Calculated properties

- substitutional H on a top-layer site of the ferromagnetic Ni(100) surface, H in a side position in the vacancy, including vacancy formation: rev-vdW-DF2 vertical offset of H above the highest atoms of the clean substrate 0.61 angstrom, H displacement from the ideal lattice site 2.08 angstrom, distance from the hydrogen atom to its nearest nickel neighbor 1.66 angstrom, H Bader charge -0.24 e, Δm_tot of the slab -1.0 Bohr magnetons, Δr_max (host atoms) 0.05 angstrom